Formula & Space group & System & Functional & Result \\
\hline
HfNF & Pmn21 & (100) surface, 8.3 Å film & DFT-PBE & mean distance to the nearest neighbour 2.034 Å; distance between the film's outermost nuclei 6.717 Å; shortest distance between two atoms 1.938 Å \\
fluorite-type Al2Pt & Fm-3m & (110) face, 6.3-Å-thick slab & DFT-PBEsol & mean distance to the nearest neighbour 2.509 Å; distance between the film's outermost nuclei 4.023 Å; shortest distance between two atoms 2.495 Å \\
MoNb & Pm-3m & (110) face, 13.7-Å-thick slab & DFT-PBE & mean distance to the nearest neighbour 2.747 Å; distance between the film's outermost nuclei 11.28 Å; shortest distance between two atoms 2.731 Å \\
ReMoS4 & Pm & isolated sheet, 2-layer stack & PBE+D3(BJ) & mean distance to the nearest neighbour 2.387 Å; height between the outermost atoms 9.328 Å; mean spacing of the layers 6.034 Å \\
Nb2WCN2 & P3m1 & (11-20) surface, 5.9 Å film & DFT-PBE & mean distance to the nearest neighbour 2.100 Å; distance between the film's outermost nuclei 4.340 Å; shortest distance between two atoms 2.014 Å \\
Ag2Au3 & Immm & (001) face, 7.2-Å-thick slab & DFT-PBEsol & mean distance to the nearest neighbour 2.806 Å; distance between the film's outermost nuclei 5.607 Å; shortest distance between two atoms 2.804 Å \\
rock-salt GeC & Fm-3m & (001) surface, 10.9 Å film & DFT-PBEsol & mean distance to the nearest neighbour 2.136 Å; distance between the film's outermost nuclei 8.581 Å; shortest distance between two atoms 2.124 Å \\
CsPbBr3 & I4/mcm & (100) surface, 16.2 Å film & DFT-PBEsol & mean distance to the nearest neighbour 3.037 Å; distance between the film's outermost nuclei 14.88 Å; shortest distance between two atoms 2.785 Å \\
InSc2N3 & P-3m1 & (10-10) face, 5.6-Å-thick slab & DFT-PBEsol & mean distance to the nearest neighbour 2.026 Å; distance between the film's outermost nuclei 4.441 Å; shortest distance between two atoms 1.985 Å \\
L12 AuCu3 & - & (111) face, 6.4-Å-thick slab & DFT-r2SCAN & mean distance to the nearest neighbour 2.585 Å; distance between the film's outermost nuclei 4.404 Å; shortest distance between two atoms 2.555 Å \\
wurtzite CdS & - & (11-20) face, 6.3-Å-thick slab & DFT-PBE & mean distance to the nearest neighbour 2.498 Å; distance between the film's outermost nuclei 4.429 Å; shortest distance between two atoms 2.465 Å \\
MoWN2 & I4mm & (110) face, 8.0-Å-thick slab & DFT-PBE & mean distance to the nearest neighbour 2.018 Å; distance between the film's outermost nuclei 6.265 Å; shortest distance between two atoms 1.978 Å \\
TiHfN2 & P4/mmm & (110) face, 6.6-Å-thick slab & DFT-r2SCAN & mean distance to the nearest neighbour 2.132 Å; distance between the film's outermost nuclei 4.539 Å; shortest distance between two atoms 2.007 Å \\
InAlO3 & R3c & (11-20) face, 5.2-Å-thick slab & DFT-r2SCAN & mean distance to the nearest neighbour 1.907 Å; distance between the film's outermost nuclei 4.322 Å; shortest distance between two atoms 1.827 Å \\
Sn2Ni3Sb2 & C2/m & (001) face, 10.4-Å-thick slab & DFT-PBE & mean distance to the nearest neighbour 2.557 Å; distance between the film's outermost nuclei 8.484 Å; shortest distance between two atoms 2.457 Å \\
PbAuY & - & slab cut parallel to the (110) plane, about 10 Å thick, with iridium in place of the outermost gold & DFT-PBEsol & mean distance to the nearest neighbour 2.761 Å; height between the outermost atoms 7.347 Å; distance from a replaced site to the nearest atom of the rest of the film 2.615 Å \\
δ′-NbN & P63/mmc & (10-10) face, 7.7-Å-thick slab & DFT-PBE & mean distance to the nearest neighbour 2.156 Å; distance between the film's outermost nuclei 6.451 Å; shortest distance between two atoms 2.128 Å \\
NiSi & Pmmn & (110) face, 8.9-Å-thick slab & DFT-PBE & mean distance to the nearest neighbour 2.324 Å; distance between the film's outermost nuclei 6.766 Å; shortest distance between two atoms 2.305 Å \\
TiNbN2 & I41/amd & (001) surface, 6.4 Å film & DFT-PBEsol & mean distance to the nearest neighbour 2.069 Å; distance between the film's outermost nuclei 4.541 Å; shortest distance between two atoms 1.949 Å \\
Sb2Se3 & Pnma & isolated sheet, 1 layer thick & PBE+D3(BJ) & mean distance to the nearest neighbour 2.715 Å; height between the outermost atoms 6.227 Å; lattice constant a 3.990 Å; lattice constant b 9.744 Å \\
ferroelectric TaLiO3 & - & (11-20) face, 5.1-Å-thick slab & DFT-PBEsol & mean distance to the nearest neighbour 1.861 Å; distance between the film's outermost nuclei 4.753 Å; shortest distance between two atoms 1.803 Å \\
TiHf2N3 & Immm & (001) face, 9.4-Å-thick slab & DFT-PBEsol & mean distance to the nearest neighbour 2.131 Å; distance between the film's outermost nuclei 7.638 Å; shortest distance between two atoms 2.054 Å \\
SnSSe & P63mc & isolated sheet, 1 layer thick & PBE+D3(BJ) & mean distance to the nearest neighbour 2.640 Å; height between the outermost atoms 3.086 Å; lattice constant a 3.742 Å \\
AuZr4P & P4/mcc & (101) face, 8.3-Å-thick slab & DFT-PBEsol & mean distance to the nearest neighbour 2.668 Å; distance between the film's outermost nuclei 6.729 Å; shortest distance between two atoms 2.582 Å \\
NiNaSe2 & C2/c & (001) face, 4.9-Å-thick slab & DFT-PBEsol & mean distance to the nearest neighbour 2.388 Å; distance between the film's outermost nuclei 3.687 Å; shortest distance between two atoms 2.193 Å \\
Sr3P4 & Fdd2 & (010) face, 8.6-Å-thick slab & DFT-r2SCAN & mean distance to the nearest neighbour 2.580 Å; distance between the film's outermost nuclei 7.071 Å; shortest distance between two atoms 2.218 Å \\
Ti2Hf3N5 & C2/m & (100) face, 9.1-Å-thick slab & DFT-PBE & mean distance to the nearest neighbour 2.092 Å; distance between the film's outermost nuclei 7.845 Å; shortest distance between two atoms 2.019 Å \\
NiCoB & Ima2 & (010) face, 9.8-Å-thick slab & DFT-PBEsol & mean distance to the nearest neighbour 2.014 Å; distance between the film's outermost nuclei 8.851 Å; shortest distance between two atoms 1.903 Å \\
rock-salt AgCl & Fm-3m & (001) face, 5.4-Å-thick slab & DFT-r2SCAN & mean distance to the nearest neighbour 2.710 Å; distance between the film's outermost nuclei 3.037 Å; shortest distance between two atoms 2.710 Å \\
GeSnC2 & R3m & (11-20) face, 6.8-Å-thick slab & DFT-PBE & mean distance to the nearest neighbour 1.771 Å; distance between the film's outermost nuclei 5.849 Å; shortest distance between two atoms 1.313 Å \\
CsScF4 & I-4m2 & (100) surface, 8.1 Å film & DFT-PBEsol & mean distance to the nearest neighbour 2.108 Å; distance between the film's outermost nuclei 6.970 Å; shortest distance between two atoms 1.939 Å \\
orthorhombic NiGe & - & (010) face, 6.9-Å-thick slab & DFT-PBEsol & mean distance to the nearest neighbour 2.320 Å; distance between the film's outermost nuclei 5.180 Å; shortest distance between two atoms 2.307 Å \\